DFT results

reaction Co(iPr-dad)* → Co* + iPr-dad* on Al/Co-terminated CoAl(110), iPr-dad: 1,4-diisopropyl-1,4-diazabutadiene by rev-vdW-DF2 (remark: the program warned about an electronic state; DFT didn't follow the whole path) => d(Co–N) at the transition state for the bond being cleaved 2.62 angstrom, ν‡ (magnitude of the imaginary frequency, fixed slab) 125 cm^-1, net charge on the adsorbate at the saddle point (Bader partitioning) -1.58 e, ΔE$_{ZPE}$‡ for the forward reaction 0.01 eV